First-principles data

compound & symmetry & method & remark & result \\
\hline
Ba2HFI2 & P-4m2 & r²SCAN+rVV10 & doubtful & hole effective mass (harmonic mean over directions) 1.828 m_e \\
beta-RbSiH$_{3}$ & - & GGA-PBEsol & - & hole effective mass (harmonic mean over directions) 1.357 m_e; Hill shear modulus 7.56 GPa; Young's modulus (Voigt–Reuss–Hill average) 18.91 GPa; Poisson's ratio (Voigt–Reuss–Hill average) 0.251; speed of sound (longitudinal, polycrystalline) 3.173 km/s \\
trigonal Na$_{2}$LiRhH$_{6}$ (sodium lithium rhodium hydride) & No. 164 & AM05 & - & hole effective mass (harmonic mean over directions) 1.518 m_e; Hill shear modulus 13.96 GPa; Young's modulus (Voigt–Reuss–Hill average) 33.59 GPa; c$_{11}$ 48.46 GPa; c$_{12}$ 9.41 GPa \\
rhombohedral KIF$_{6}$ & No. 148 & DFT-LDA & - & hole effective mass (harmonic mean over directions) 4.141 m_e \\
KNaTl2O2 & Cm & r²SCAN & - & hole effective mass (harmonic mean over directions) 1.514 m_e \\
Al2CO & I-42d & r²SCAN+rVV10 & - & hole effective mass (harmonic mean over directions) 1.301 m_e \\
monoclinic PbBiF$_{5}$ (lead bismuth fluoride) & No. 15 & r²SCAN & doubtful & hole effective mass (harmonic mean over directions) 0.666 m_e \\
rhombohedral Pt$_{4}$Ge$_{4}$TeS$_{3}$ & No. 146 & r²SCAN & - & hole effective mass (harmonic mean over directions) 0.311 m_e; maximum phonon frequency at Γ (simulation cell) 325.2 cm-1; mixing energy relative to PtGeTe and PtGeS in the P213 structure 52.88 meV atom⁻¹ \\
BeCu2SnTe4 & I-4 & r²SCAN & doubtful: the gap is so narrow that the bands may be inverted & hole effective mass (harmonic mean over directions) 0.166 m_e \\
cubic Sr$_{3}$BaS$_{4}$ (strontium barium sulfide) & No. 221 & mBEEF & - & hole effective mass (harmonic mean over directions) 0.663 m_e \\
rhombohedral CsOsF$_{6}$ (cesium osmium fluoride) & No. 166 & r²SCAN & doubtful & hole effective mass (harmonic mean over directions) 8.613 m_e \\
tetragonal Be$_{2}$CuGaS$_{4}$ (beryllium copper gallium sulfide) & No. 121 & PBEsol+D3 & doubtful & hole effective mass (harmonic mean over directions) 0.600 m_e \\
Pb3CdSTe3 & Amm2 & GGA-PBEsol & - & hole effective mass (harmonic mean over directions) 0.116 m_e; Hill shear modulus 17.88 GPa; Young's modulus (Voigt–Reuss–Hill average) 45.42 GPa; Poisson's ratio (Voigt–Reuss–Hill average) 0.270; speed of sound (longitudinal, polycrystalline) 2.736 km/s \\
tetragonal MnGa$_{2}$O$_{4}$ (manganese gallium oxide) & No. 82 & r²SCAN & doubtful & hole effective mass (harmonic mean over directions) 4.493 m_e \\
triclinic BaHfSe$_{3}$ (barium hafnium selenide) & No. 2 & optPBE-vdW & doubtful: the gap is so narrow that the bands may be inverted & hole effective mass (harmonic mean over directions) 0.332 m_e \\
rhombohedral Na$_{4}$SrP$_{2}$ (sodium strontium phosphide) & No. 166 & TASK & - & hole effective mass (harmonic mean over directions) 0.893 m_e \\
Tl2ZrCl4IBr & Cm & GGA-PBEsol & doubtful & hole effective mass (harmonic mean over directions) 1.115 m_e \\
tetragonal BiScO$_{2}$S & No. 99 & GGA-PBEsol & - & hole effective mass (harmonic mean over directions) 0.589 m_e; Hill shear modulus 27.38 GPa; Young's modulus (Voigt–Reuss–Hill average) 75.31 GPa; c$_{11}$ 177.6 GPa; c$_{12}$ 78.03 GPa \\
tetragonal RbCsZnO$_{2}$ (rubidium cesium zinc oxide) & No. 107 & GGA-PBEsol & doubtful & hole effective mass (harmonic mean over directions) 1.818 m_e \\
tetragonal Ba$_{2}$AuInO$_{4}$ (barium gold indium oxide) & No. 123 & DFT-LDA & doubtful & hole effective mass (harmonic mean over directions) 0.615 m_e \\
trigonal SrPbS$_{2}$O$_{8}$ & No. 164 & LMBJ & - & hole effective mass (harmonic mean over directions) 1.814 m_e \\
Sn4GeTe5 & I4 & GGA-PBEsol & doubtful: the gap is so narrow that the bands may be inverted & hole effective mass (harmonic mean over directions) 0.145 m_e \\
monoclinic Rb$_{2}$AcYTe$_{2}$S$_{2}$ & No. 10 & GGA-PBEsol & - & hole effective mass (harmonic mean over directions) 0.395 m_e; Hill shear modulus 18.96 GPa; Young's modulus (Voigt–Reuss–Hill average) 47.18 GPa; maximum phonon frequency at Γ (simulation cell) 216.2 cm-1; mixing energy relative to Rb$_{2}$AcYTe$_{4}$ and Rb$_{2}$AcYS$_{4}$ in the P2/m structure 37.62 meV atom⁻¹; Poisson's ratio (Voigt–Reuss–Hill average) 0.244 \\
monoclinic In$_{2}$Al$_{3}$As$_{4}$Sb & No. 8 & r²SCAN-L & - & hole effective mass (harmonic mean over directions) 0.179 m_e \\
trigonal K$_{2}$LaAgI$_{6}$ (potassium lanthanum silver iodide) & No. 164 & GGA-PBEsol & - & hole effective mass (harmonic mean over directions) 1.032 m_e \\
cubic KRbSe (potassium rubidium selenide) & No. 216 & GGA-PBEsol & doubtful & hole effective mass (harmonic mean over directions) 2.517 m_e \\
rhombohedral BaPdH$_{6}$ (barium palladium hydride) & No. 166 & GGA-PBEsol & - & hole effective mass (harmonic mean over directions) 0.518 m_e; Hill shear modulus 19.11 GPa; Young's modulus (Voigt–Reuss–Hill average) 48.12 GPa; c$_{11}$ 64.83 GPa; c$_{12}$ 16.84 GPa \\
Sc3AlGeO8 & Cm & r²SCAN & - & hole effective mass (harmonic mean over directions) 2.057 m_e \\
monoclinic Ba$_{2}$SrPbS$_{4}$ (barium strontium lead sulfide) & No. 10 & r²SCAN & doubtful & hole effective mass (harmonic mean over directions) 0.623 m_e \\
trigonal CaAl$_{2}$Ge$_{2}$O$_{8}$ & No. 147 & PBEsol+D3 & doubtful & hole effective mass (harmonic mean over directions) 4.797 m_e \\
tetragonal NaBaOH & No. 129 & r²SCAN & doubtful & hole effective mass (harmonic mean over directions) 1.458 m_e \\
monoclinic YCuS$_{2}$ (yttrium copper sulfide) & No. 10 & GGA-PBEsol & - & hole effective mass (harmonic mean over directions) 0.445 m_e; Hill shear modulus 37.28 GPa; Young's modulus (Voigt–Reuss–Hill average) 95.84 GPa; Poisson's ratio (Voigt–Reuss–Hill average) 0.286; speed of sound (longitudinal, polycrystalline) 5.208 km/s \\